Q: What does DFT-HSE06 give for ZrRuFeGe (F-43m)?
A: The compression modulus is 216 GPa.

Task: estimate the EAM (force field) result for Ti4Ag (I4/mmm).
Answer: compression modulus 98 GPa

Task: estimate the DFT-PBEsol result for orthorhombic MoAlSi (Fdd2).
Answer: compression modulus 189 GPa

Q: What does PET-MAD-S 1.6 (machine-learned potential) give for tetragonal MgScTi2N (P4/mmm)?
A: The compression modulus is 116 GPa.

Q: What does GFN1-xTB (tight binding) give for cubic Pd7Al (Fm-3m)?
A: The compression modulus is 141 GPa.

Task: estimate the DFT-PBEsol result for rhombohedral ordered In0.5Ga0.5As0.75Sb0.25 (R3m).
Answer: compression modulus 57 GPa

Q: What does DFT-PBEsol give for InSnSb (P3m1)?
A: The compression modulus is 42 GPa.

Q: What does DFT-PBEsol give for triclinic ordered InAl0.75Ga0.25O3 (P-1)?
A: The compression modulus is 204 GPa.

Q: What does DFT-PBEsol give for tetragonal ordered Pt4PdZn0.5Hg0.5 (I4/mmm)?
A: The compression modulus is 238 GPa.

Task: estimate the PET-OMat-S (machine-learned potential) result for Mn2RhB2 (Cmmm).
Answer: compression modulus 185 GPa

Task: estimate the DFT-PBEsol result for hexagonal SrAgSi (P63/mmc).
Answer: compression modulus 57 GPa

Q: What does DFT-PBEsol give for tetragonal CdHg2SeTe2 (I-4m2)?
A: The compression modulus is 44 GPa.

Q: What does DFT-PBEsol give for BiSbIn2S6 (Pm)?
A: The compression modulus is 26 GPa.

Q: What does DFT-PBEsol give for rhombohedral TaTi2N3 (R32)?
A: The compression modulus is 303 GPa.

Task: estimate the DFT-PBEsol result for orthorhombic Sc4P3S (Cmmm).
Answer: compression modulus 106 GPa

Q: What does MACE-MPA-0 (machine-learned potential) give for TiVP (P-62m)?
A: The compression modulus is 211 GPa.

Q: What does DFT-r2SCAN give for orthorhombic Ir2Rh (Immm)?
A: The compression modulus is 347 GPa.

Q: What does DFT-HSE06 give for Pt7Ni (Fm-3m)?
A: The compression modulus is 279 GPa.

Q: What does DFT-PBEsol give for orthorhombic TiCu5 (Cmmm)?
A: The compression modulus is 159 GPa.

Task: estimate the DFT-PBEsol result for orthorhombic Ba4LiAg3P4 (Imm2).
Answer: compression modulus 55 GPa

Task: estimate the PET-MAD-S 1.6 (machine-learned potential) result for rhombohedral B7P2Bi3Sb2 (R3m).
Answer: compression modulus 101 GPa

Q: What does SevenNet-0 (machine-learned potential) give for orthorhombic Ti2NbRuAl4 (Pmmm) (remark: doubtful: it relaxed to a cell whose proportions differ from the given one's by over 8%)?
A: The compression modulus is 144 GPa.

Task: estimate the Stillinger-Weber (force field) result for tetragonal Hg5Zn2Te7 (I-4m2).
Answer: compression modulus 45 GPa

Task: estimate the DFT-PBEsol result for cubic RuRh3 (Pm-3m).
Answer: compression modulus 310 GPa

Q: What does PET-OMAD-S (machine-learned potential) give for tetragonal ZrAl2Ga (I4/mmm)?
A: The compression modulus is 100 GPa.

Task: estimate the DFT-PBEsol result for monoclinic ordered CaZnSi0.5Ge0.5 (C2/m).
Answer: compression modulus 57 GPa

Task: estimate the optB88-vdW result for Li4HfS4 (I-42m).
Answer: compression modulus 26 GPa

Task: estimate the DFT-PBEsol result for rhombohedral Li4CaSb2 (R-3m).
Answer: compression modulus 34 GPa

Task: estimate the DFT-HSE06 result for orthorhombic ReCoB2 (Amm2).
Answer: compression modulus 356 GPa

Q: What does HSE12 give for monoclinic La4S2TeSeH4 (C2/m)?
A: The compression modulus is 76 GPa.

Q: What does PET-OMAD-S (machine-learned potential) give for TaMoAs2 (Imm2)?
A: The compression modulus is 183 GPa.

Task: estimate the DFT-PBEsol result for monoclinic Cu2HgGeSSe3 (Cm).
Answer: compression modulus 69 GPa